Computed values

rhodium iridium boride (RhIrB2) [P-6m2, hexagonal]
functional: r2SCAN
average volume per atom: 10.3 A^3/atom

LiCa2Si2 [P4/mbm]
functional: r2SCAN
E_form: -0.43 eV/atom

Nb2CCl2 MXene [P-3m1, trigonal]
functional: r²SCAN+rVV10
maximum plasma frequency over all directions: 4.11 eV
mean plasma frequency ω_p,∥ parallel to the layers: 4.11 eV

LiPbSCl [P4/mmm]
functional: r2SCAN
optical dielectric constant: 8.08
frequency of the lowest-lying optical mode: -137 1/cm
highest phonon frequency at Γ with the non-analytical term correction: 278 1/cm

Th-Ag-Tl-Pb compound Th2Ag2TlPb [P3m1, trigonal]
functional: linear response in PBEsol
dimensionless e-ph coupling constant: 0.40

Ca-Zn compound CaZn5 [P6/mmm, hexagonal]
functional: r2SCAN
r2SCAN resistivity of a square wire of width 8 nm at 300 K: 17.4 micro-ohm cm

NaGe2As2 [R-3m, rhombohedral]
functional: r²SCAN+rVV10
mass density: 4.86 g cm⁻³
energy relative to competing phases: 54 meV/atom
cohesive energy of the solid: 3.28 eV/atom
DOS at the Fermi level: 0.29 per eV per atom

Cu2HgSiTe4 [Pmm2, orthorhombic]
functional: r²SCAN+rVV10
average volume per atom: 27.7 A^3/atom